DFT results

the reaction CH3CH2OH* → CH2CH2OH* + H* on Ru(0001) precovered with 2.9 tmm per nm², 1.02 nm² cell, tmm: trimethylenemethane by rev-vdW-DF2 (remark: this method missed its lab check on clean surfaces' barriers; it binds differently on the clean surface) => ΔEa,app (covered − clean), with gas-phase reference states 1.25 eV